{"compound": "a-InGaZnO₄ (cooling rate 3 K/ps)", "system": "In atom (bonded to 6 O; 3.66 Å from the defect) at interstitial H (charge -1; as H on metal; nearest metals Zn at 1.8 Å, In at 2.0 Å, Zn at 2.1 Å, Ga at 3.1 Å and Ga at 3.4 Å)", "method": "r2SCAN", "remark": "not checked against measurements; a learned potential made the glass; usually not the lowest form at this charge; includes a lasting rearrangement of the glass; without the cell's charged background, about 0.2 eV higher per unit of positive charge; with the core hole its sign may differ", "initial-state In 1s binding energy relative to the average for indium in the defect-free film [eV]": -0.14, "In 1s binding energy shift in the initial-state approximation, relative to the same atom without the defect [eV]": -0.28}